DFT results

r²SCAN+rVV10 gives the band of the bend of SiH bonded to three Si (mixed with the rock of BH2 bonded to Ge and Si; the lower in wavenumber of 2 such; one mode per cell) at the reacting site after the step BH3(g) + H* → BH2* + H2(g) (at a surface Ge atom next to Si) on H-covered Si(001)-2×1 (2.4 nm² cell) (remark: the product may have lower forms) a share of the named motion in the band of 71 %. r²SCAN+rVV10 gives the band of the antisymmetric Mo-Cl stretch of Cl bonded to Mo (mixed with the skeletal bend at Mo bonded to four Cl and two O; skeletal bend at Si bonded to four O; 2 modes per cell) at the reacting site before the step O-H* + O-MoCl4* → (O)2MoCl3* + HCl (earlier: MoCl5 binds at O-H and loses Cl as HCl) on amorphous SiO2 with a surface OH density of 4.1 nm⁻² (1.5 nm² cell) (remark: one small patch, and a learned potential made the glass; less sure, as it couples to atoms that were held) a share of the named motion in the band of 42 %. r²SCAN+rVV10 predicts that the band of the rock of CH3 bonded to Si (mixed with the antisymmetric Si-C stretch of CH3 bonded to Si; the 3rd highest in wavenumber of 3 such; 3 modes per cell) at the reacting site after the step O-H* + SiMe3(NMe2) → O-SiMe3* + HNMe2 on hydroxylated monoclinic HfO2(-111) slab carrying 2.3 bridging and 2.3 terminal OH groups per square nanometer (1.3 nm² cell) (remark: the product may have lower forms) has a share of the named motion in the band of 69 %. r²SCAN+rVV10 predicts that the band of the wag of NH2 bonded to Hf and Si (mixed with the twist of NH2 bonded to Hf and Si; the higher in wavenumber of 2 such; one mode per cell) at the reacting site after the step N-HfCl3* + NH3 → N-HfCl2(NH2)* + HCl (earlier: HfCl4 binds at N-H and loses Cl as HCl) on β-Si3N4(0001) with 6.0 NH2 and 6.0 NH per nm² (1.5 nm² cell) (remark: the product may have lower forms) has a share of the named motion in the band of 71 %. r²SCAN+rVV10 gives the band of the rock of CH3 bonded to N (mixed with the antisymmetric deformation of CH3 bonded to N; the highest in wavenumber of 4 such; 4 modes per cell) at the reacting site after the step Hf(NMe2)4 → Hf(NMe2)3* + NMe2* on uncovered (0001) face of ruthenium (1.0 nm² cell) (remark: the product may have lower forms) a share of the named motion in the band of 69 %. r²SCAN+rVV10 gives the band of the rock of CH3 bonded to Si (mixed with the antisymmetric Si-C stretch of CH3 bonded to Si; the 3rd highest in wavenumber of 3 such; 2 modes per cell) at the reacting site after the step SiMe3(NMe2) → SiMe3* + NMe2* on adsorbate-free α-Al2O3(0001) (1.4 nm² cell) (remark: the product may have lower forms) a share of the named motion in the band of 71 %. r²SCAN+rVV10 predicts that the band of the rock of CH3 bonded to C (mixed with the rock of CH3 bonded to N; the highest in wavenumber of 3 such; 3 modes per cell) at the reacting site after the step N-H* + Hf(NEtMe)4 → N-Hf(NEtMe)3* + HNEtMe on AlN(10-10) surface with each top-layer Al capped by one NH2 and each top-layer N by one H (0.9 nm² cell) (remark: noisy force constants; the product may have lower forms) has a share of the named motion in the band of 42 %. r²SCAN+rVV10 predicts that the band of the skeletal bend at Ge bonded to three Ge and O (mixed with the Hf-O stretch of OH bonded to Ge and Hf; antisymmetric Hf-Cl stretch of Cl bonded to Hf; one mode per cell) at the reacting site after the step O-H* + HfCl4 → O-HfCl3* + HCl on Ge(100)-(2×1) surface made up of H–Ge–Ge–OH dimers with all OH groups on one side of the row (1.3 nm² cell) (remark: the product may have lower forms) has a share of the named motion in the band of 33 %. r²SCAN+rVV10 gives the band of the rock of SH2 bonded to Zn (mixed with the bend of SH bonded to Zn; the lower in wavenumber of 2 such; 3 modes per cell) on zinc-blende ZnS(110) with 1 ML of H2S (one per surface Zn), one-third dissociated into SH and H (1.2 nm² cell) a share of the named motion in the band of 58 %.